DFT results

Compound, System, Functional, Result
gaseous SnMe3(OSiMe3), name: trimethyl(trimethylsiloxo)tin, ωB97X-D3(BJ), distance between the central Sn atom and a coordinating C atom 2.121 Å; tin–oxygen distance 1.969 Å; C–Sn–C angle 113 degrees; smallest C–Sn–O valence angle 104 degrees; maximum C-Sn-O angle 107 degrees
gaseous SnEtCl⁻, "doublet, anion of: chloro(ethyl)tin", ωB97X-D3(BJ), distance between the central Sn atom and a coordinating C atom 2.221 Å; tin–chlorine distance 2.518 Å; C–Sn–Cl interatomic angle 91 degrees
gaseous SnMe3(SiCl3), -, PBE0-D3(BJ), "distance from the central Sn to the ligand C atom 2.143 Å; distance from the central Sn to the ligand Si atom 2.573 Å; q(Sn) of the central atom, IAO 0.93 e; Bader charge of the central Sn atom 1.38 e"
gaseous SnMeI2⁺, "singlet, cation of: diiodo(methyl)tin", ωB97X-D3(BJ), tin–carbon distance 2.104 Å; distance between the central Sn atom and a coordinating I atom 2.551 Å; smallest C–Sn–I valence angle 121 degrees; maximum C-Sn-I angle 122 degrees; I–Sn–I angle 117 degrees
gaseous SnMe(NMe2)2, name: bis(dimethylamido)(methyl)tin, ωB97X-D3(BJ), distance between the central Sn atom and a coordinating C atom 2.158 Å; shortest distance from the central tin atom to a ligand nitrogen atom 2.040 Å; largest Sn–N separation between centre and ligand 2.051 Å; smallest C–Sn–N valence angle 103 degrees; maximum C-Sn-N angle 106 degrees; N–Sn–N angle 103 degrees
gaseous SnMe(OMe)3⁻, "doublet, anion of: trimethoxo(methyl)tin", ωB97X-D3(BJ), distance between the central Sn atom and a coordinating C atom 2.156 Å; shortest distance from the central tin atom to a ligand oxygen atom 2.033 Å; largest Sn–O separation between centre and ligand 2.118 Å; smallest C–Sn–O valence angle 93 degrees; maximum C-Sn-O angle 105 degrees; minimum bond angle θ(O–Sn–O) 92 degrees
gaseous SnMe(OMe)3, name: trimethoxo(methyl)tin, ωB97X-D3(BJ), distance between the central Sn atom and a coordinating C atom 2.095 Å; distance between the central Sn atom and a coordinating O atom 1.954 Å; C–Sn–O interatomic angle 112 degrees; O–Sn–O angle 107 degrees
gaseous SnMe2F, name: fluorodimethyltin, ωB97X-D3(BJ), distance between the central Sn atom and a coordinating C atom 2.149 Å; tin–fluorine distance 1.949 Å; C–Sn–C angle 113 degrees; C–Sn–F interatomic angle 102 degrees
gaseous SnMe(OH)⁻, "doublet, anion of: hydroxo(methyl)tin", ωB97X-D3(BJ), tin–carbon distance 2.244 Å; tin–oxygen distance 2.084 Å; C–Sn–O interatomic angle 92 degrees
first-order saddle point on the gas-phase ligand-exchange pathway from Sn(CH3)4 + AlH3 to SnH(CH3)3 + AlH2(CH3), singlet PES, ωB97X-D3(BJ), length of the breaking Sn–C bond 2.56 Å; breaking-bond Sn-C MBO 0.39; length of the breaking Al–H bond 1.66 Å; breaking-bond Al-H MBO 0.57; d(Sn–H) of the forming bond 2.03 Å; Mayer bond order (MBO) of the Sn–H bond being formed 0.33
gaseous SnMeI⁺, "doublet, cation of: iodo(methyl)tin", ωB97X-D3(BJ), tin–carbon distance 2.172 Å; tin–iodine distance 2.566 Å; C–Sn–I interatomic angle 115 degrees
gaseous SnMe(OMe)2, name: dimethoxo(methyl)tin, ωB97X-D3(BJ), distance between the central Sn atom and a coordinating C atom 2.144 Å; distance between the central Sn atom and a coordinating O atom 1.979 Å; smallest C–Sn–O valence angle 103 degrees; maximum C-Sn-O angle 104 degrees; O–Sn–O angle 105 degrees
gaseous SnMe3(NHMe)⁺, "doublet, cation of: trimethyl(methylamido)tin", ωB97X-D3(BJ), distance between the central Sn atom and a coordinating C atom 2.106 Å; tin–nitrogen distance 2.216 Å; minimum bond angle θ(C–Sn–C) 117 degrees; maximum C-Sn-C angle 118 degrees; smallest C–Sn–N valence angle 98 degrees; maximum C-Sn-N angle 100 degrees
gaseous Sn(nBu)Cl2⁻, "singlet, anion of: butyldichlorotin", ωB97X-D3(BJ), distance between the central Sn atom and a coordinating C atom 2.199 Å; distance between the central Sn atom and a coordinating Cl atom 2.485 Å; smallest C–Sn–Cl valence angle 91 degrees; maximum C-Sn-Cl angle 92 degrees; Cl–Sn–Cl angle 98 degrees
gaseous SnMe3(OAc), -, PBE0-D3(BJ), "distance from the central Sn to the ligand C atom 2.130 Å; closest Sn-O separation between the central atom and its ligands 2.068 Å; upper end of the range of central Sn to ligand O distances 2.781 Å; q(Sn) of the central atom, IAO 1.37 e; Bader charge of the central Sn atom 1.80 e"
gaseous SnMeEt, name: ethyl(methyl)tin, ωB97X-D3(BJ), distance between the central Sn atom and a coordinating C atom 2.181 Å; C–Sn–C angle 93 degrees
gaseous SnMe(OMe)3⁺, "doublet, cation of: trimethoxo(methyl)tin", ωB97X-D3(BJ), distance between the central Sn atom and a coordinating C atom 2.087 Å; shortest distance from the central tin atom to a ligand oxygen atom 1.913 Å; largest Sn–O separation between centre and ligand 2.217 Å; smallest C–Sn–O valence angle 101 degrees; maximum C-Sn-O angle 127 degrees; minimum bond angle θ(O–Sn–O) 93 degrees
gaseous SnMe2(OMe)2⁺, "doublet, cation of: dimethoxodimethyltin", ωB97X-D3(BJ), distance between the central Sn atom and a coordinating C atom 2.091 Å; shortest distance from the central tin atom to a ligand oxygen atom 1.927 Å; largest Sn–O separation between centre and ligand 2.228 Å; C–Sn–C angle 133 degrees; smallest C–Sn–O valence angle 97 degrees; maximum C-Sn-O angle 114 degrees
gaseous Sn(tBu)⁺, "singlet, cation of: (tert-butyl)tin", ωB97X-D3(BJ), distance between the central Sn atom and a coordinating C atom 2.120 Å
gaseous SnMe2F2⁻, "doublet, anion of: difluorodimethyltin", ωB97X-D3(BJ), distance between the central Sn atom and a coordinating C atom 2.164 Å; distance between the central Sn atom and a coordinating F atom 2.088 Å; C–Sn–C angle 108 degrees; C–Sn–F interatomic angle 94 degrees; F–Sn–F angle 168 degrees
gaseous Sn(vinyl)4, name: tetravinyltin, ωB97X-D3(BJ), distance between the central Sn atom and a coordinating C atom 2.119 Å; minimum bond angle θ(C–Sn–C) 108 degrees; maximum C-Sn-C angle 112 degrees
gaseous SnMe(NMe2)⁺, "doublet, cation of: (dimethylamido)(methyl)tin", ωB97X-D3(BJ), distance between the central Sn atom and a coordinating C atom 2.144 Å; tin–nitrogen distance 2.218 Å; C–Sn–N interatomic angle 89 degrees
gaseous Sn(CF3)Cl3, -, PBE0-D3(BJ), "distance from the central Sn to the ligand C atom 2.210 Å; distance from the central Sn to the ligand Cl atom 2.296 Å; q(Sn) of the central atom, IAO 1.22 e; Bader charge of the central Sn atom 1.95 e"
gaseous SnMe2I⁺, "singlet, cation of: iododimethyltin", ωB97X-D3(BJ), distance between the central Sn atom and a coordinating C atom 2.101 Å; tin–iodine distance 2.557 Å; C–Sn–C angle 129 degrees; C–Sn–I interatomic angle 116 degrees
gaseous SnPhCl3⁺, "doublet, cation of: trichloro(phenyl)tin", ωB97X-D3(BJ), distance between the central Sn atom and a coordinating C atom 2.140 Å; distance between the central Sn atom and a coordinating Cl atom 2.271 Å; smallest C–Sn–Cl valence angle 106 degrees; maximum C-Sn-Cl angle 108 degrees; minimum bond angle θ(Cl–Sn–Cl) 110 degrees; maximum Cl-Sn-Cl angle 114 degrees